Computed values

formula, case, theory, remark, "adsorption energy (in its physisorption well on the upper side on the way in, negative if bound) [eV]"
one HCl molecule on free-standing monolayer h-BN with a ten-atom hole (two fused rings) whose 8 rim atoms each carry one H, "the relaxed defect's two sides differ, and one is called the upper", RPBE-D3(0) on r2SCAN+rVV10 geometries, r2SCAN+rVV10 missed its lab check on the few such cases measured, -0.271